First-principles data

[rev-vdW-DF2] Al(111) (clean surface), ordered monolayer of the alkyne C8H6 (R-C≡CH → RCC* + ½ H2, R = phenyl) (remark: not checked against measurements; a thicker slab binds a little more weakly; a small difference, which magnifies errors): ΔE per added molecule (3.63 → 4.15 molecules/nm², ΔE < 0 favorable) = -2.0 eV, ΔE per added molecule (4.15 → 4.84 molecules/nm², ΔE < 0 favorable) = -0.2 eV
[r2SCAN+rVV10 on rev-vdW-DF2 geometries] Pt(111) (clean surface), ordered monolayer of the carboxylic acid C7H6O2 (R-COOH → RCOO* + ½ H2, R = phenyl) (remark: not checked against measurements; a small difference, which magnifies errors): ΔE per added molecule (3.75 → 4.28 molecules/nm², ΔE < 0 favorable) = -1.4 eV, ΔE per added molecule (4.28 → 5.00 molecules/nm², ΔE < 0 favorable) = -1.1 eV
[r2SCAN+rVV10 on rev-vdW-DF2 geometries] Ta(110) (clean surface), ordered monolayer of the alkyne C12H5F17 (R-C≡CH → RCC* + ½ H2, R = 1H,1H,2H,2H-perfluorodecyl) (remark: not checked against measurements; a small difference, which magnifies errors): ΔE per added molecule (2.61 → 3.26 molecules/nm², ΔE < 0 favorable) = -5.4 eV, ΔE per added molecule (3.26 → 3.72 molecules/nm², ΔE < 0 favorable) = -5.0 eV
[BEEF-vdW on rev-vdW-DF2 geometries] uncoated rutile-phase TiO₂(110), ordered monolayer of the sulfonic acid C6H6O3S (R-SO3H → RSO3* + H*, R = phenyl, H* on a surface anion) (remark: not checked against measurements; sensitive to the slab's thickness; a small difference, which magnifies errors): ΔE per added molecule (2.61 → 3.49 molecules/nm², ΔE < 0 favorable) = -0.7 eV
[BEEF-vdW on rev-vdW-DF2 geometries] uncoated rutile-phase SnO₂(110), ordered monolayer of the phosphonic acid C2H7O3P (R-PO(OH)2 → RPO3H* + H*, R = ethyl, H* on a surface anion) (remark: not checked against measurements; sensitive to the slab's thickness; a small difference, which magnifies errors; at one density or more, a proton has passed between the heads, so the equation gives their average form; at one density or more, protons moved, so the layer isn't quite the equation's product): ΔE per added molecule (2.33 → 3.11 molecules/nm², ΔE < 0 favorable) = -1.6 eV
[r2SCAN+rVV10 on rev-vdW-DF2 geometries] wurtzite ZnO, clean (101̄0) surface, ordered monolayer of the sulfonic acid C4H10O3S (R-SO3H → RSO3* + H*, R = butyl, H* on a surface anion) (remark: not checked against measurements; a small difference, which magnifies errors): ΔE per added molecule (2.39 → 2.98 molecules/nm², ΔE < 0 favorable) = -3.6 eV, ΔE per added molecule (2.98 → 3.98 molecules/nm², ΔE < 0 favorable) = -2.2 eV
[r2SCAN+rVV10 on rev-vdW-DF2 geometries] clean RuO₂(110) surface, ordered monolayer of the carboxylic acid C5H10O2 (R-COOH → RCOO* + H*, R = butyl, H* on a surface anion) (remark: not checked against measurements; r2SCAN+rVV10's magnetism here may be an artefact; a small difference, which magnifies errors; at one density or more, not every molecule is bonded to the surface; at one density or more, protons moved, so the layer isn't quite the equation's product; at one density or more, without spin, though the layer may be magnetic): ΔE per added molecule (3.40 → 5.10 molecules/nm², ΔE < 0 favorable) = -0.9 eV
[rev-vdW-DF2] Pd(111) (clean surface), ordered monolayer of the thiol C12H26S (R-SH → RS* + ½ H2, R = dodecyl) (remark: not checked against measurements; r2SCAN+rVV10's magnetism here may be an artefact; a small difference, which magnifies errors): ΔE per added molecule (3.81 → 4.36 molecules/nm², ΔE < 0 favorable) = -2.0 eV, ΔE per added molecule (4.36 → 5.09 molecules/nm², ΔE < 0 favorable) = -1.1 eV